Within r2SCAN+rVV10, BAsO3 [No. 14] is found to have a boron 2p occupation number per atom of 1.1, a B 2p-band center vs. VBM (occupied states) of -5.26 eV, an arsenic 4s occupation number per atom of 1.5, an As 4s-band center vs. VBM (occupied states) of -6.96 eV, an arsenic 4p occupation number per atom of 1.7 and an As 4p-band center vs. VBM (occupied states) of -4.17 eV. Ru2MnTi [No. 123] was studied in r2SCAN + spin-orbit coupling, where its magnetocrystalline anisotropy K equals 0.80 MJ/m³, its magnetocrystalline anisotropy (MCA) equals 0.28 meV per magnetic atom, its anisotropy field Ba equals 3.0 T, its hardness parameter κ equals 1.47, its theoretical (BH)_max equals 93 kJ/m³ and its μ₀M_spin equals 0.68 T.